Simulation summary

When CsNdTe₂(0001) in P6₃/mmc, hexagonal is calculated with band alignment in G0W0 (on r2SCAN's bands) (remark: about 2.3 eV more on a face of like energy; 4f levels left out), the G0W0 ionization potential is 2.77 eV and the G0W0 electron affinity of the most stable surface is 0.23 eV. We ran band alignment in G0W0 (on r2SCAN's bands) on PbTi₂O₆(311) in Pbcn, orthorhombic (remark: about 0.6 eV less on a face of like energy) and found that its G0W0 ionization potential is 8.50 eV and its G0W0 electron affinity of the most stable surface is 5.21 eV. We ran band alignment in G0W0 (on r2SCAN's bands) on the (100) surface of NaAlTe2 in Pna21 (against: water) and found that its G0W0 ionization potential is 7.02 eV, its depth of the G0W0 quasiparticle conduction band edge below the vacuum level is 3.28 eV, its conduction-band margin for H₂ generation at pH 7 from one-shot GW is 0.75 eV, its depth of the G₀W₀ valence band maximum below the water oxidation level at pH 7 is 1.76 eV and its limiting driving force for water splitting at pH 7 on the most stable surface (G0W0) is 0.75 eV. When TiSnO₂F₄(001) in P-1, triclinic is calculated with band alignment in G0W0 (on r2SCAN's bands), the G0W0 ionization potential is 11.44 eV and the G0W0 electron affinity of the most stable surface is 5.16 eV. We ran G0W0 from r2SCAN, with the vacuum from r2SCAN on Bi₂O₃(110) in Cmcm, orthorhombic and found that its G0W0 ionization potential is 6.40 eV and its depth of the G0W0 quasiparticle conduction band edge below the vacuum level is 2.84 eV. We ran band alignment in G0W0 (on r2SCAN's bands) on ordered Cd₀.₂₅Zn₀.₇₅P₂(001) in C2, monoclinic and found that its G0W0 ionization potential is 5.26 eV and its G0W0 electron affinity of the most stable surface is 3.17 eV. When ordered SrNdGa₀.₇₅Al₀.₂₅O₄(010) in P1, triclinic (against: CdTe) is calculated with band alignment in G0W0 (on r2SCAN's bands) (remark: a learned potential puts a cut that couldn't be used 0.14 J/m² lower; 4f levels left out), the G0W0 ionization potential is 7.65 eV, the depth of the G0W0 quasiparticle conduction band edge below the vacuum level is 1.65 eV, the ΔEc relative to CdTe (G0W0, most stable surface) is 2.84 eV, the hole barrier height Φh from CdTe (G0W0, most stable facet) is 1.36 eV and the G0W0 limiting barrier height from CdTe is 1.36 eV. We ran band alignment in G0W0 (on r2SCAN's bands) on ordered Sn₀.₅Si₀.₅OF₂(001) in P-1, triclinic and found that its G0W0 ionization potential is 12.49 eV and its G0W0 electron affinity of the most stable surface is 5.49 eV. When ordered Cd₀.₂Zn₀.₈S(11-20) in P3m1, trigonal is calculated with band alignment in G0W0 (on r2SCAN's bands), the G0W0 ionization potential is 6.88 eV and the G0W0 electron affinity of the most stable surface is 4.02 eV. When Ti₄WO₁₁(100) in P2₁/m, monoclinic is calculated with band alignment in G0W0 (on r2SCAN's bands), the G0W0 ionization potential is 9.88 eV and the G0W0 electron affinity of the most stable surface is 6.92 eV. We ran band alignment in G0W0 (on r2SCAN's bands) on Na₂HgCl₄(310) in Fd-3m, cubic (remark: about 0.6 eV less on a face of like energy) and found that its G0W0 ionization potential is 9.35 eV and its G0W0 electron affinity of the most stable surface is 3.93 eV. When GeAs₂O₇(100) in C2, monoclinic is calculated with band alignment in G0W0 (on r2SCAN's bands), the G0W0 ionization potential is 11.85 eV and the G0W0 electron affinity of the most stable surface is 6.31 eV. We ran band alignment in G0W0 (on r2SCAN's bands) on the (001) surface of CsGaSi3P4 in P21/m and found that its G0W0 ionization potential is 2.31 eV and its G0W0 electron affinity of the most stable surface is -0.11 eV. When the (010) surface of CaCdGe2N4 in Pc (against: water) is calculated with band alignment in G0W0 (on r2SCAN's bands), the G0W0 ionization potential is 5.41 eV, the depth of the G0W0 quasiparticle conduction band edge below the vacuum level is 2.56 eV, the conduction-band margin for H₂ generation at pH 7 from one-shot GW is 1.46 eV, the depth of the G₀W₀ valence band maximum below the water oxidation level at pH 7 is 0.15 eV and the limiting driving force for water splitting at pH 7 on the most stable surface (G0W0) is 0.15 eV. When the (010) surface of SrBiO3 in P21/c (against: water) is calculated with G0W0 from r2SCAN, with the vacuum from r2SCAN, the G0W0 ionization potential is 5.43 eV and the depth of the G0W0 quasiparticle conduction band edge below the vacuum level is 4.19 eV. When TlGeAsO₆(11-21) in P321, trigonal is calculated with band alignment in G0W0 (on r2SCAN's bands), the G0W0 ionization potential is 9.09 eV and the G0W0 electron affinity of the most stable surface is 6.44 eV.